Computed values

| Compound | Symmetry | Case | Theory | Valence band maximum below the vacuum level [eV] |
|---|---|---|---|---|
| SnGeS2(010) slab | Cm | 7.8 Å film | revPBE | 4.53 |
| GaAlN2 | P3m1 | (11-20) surface, 4.7 Å film | PBEsol | 5.51 |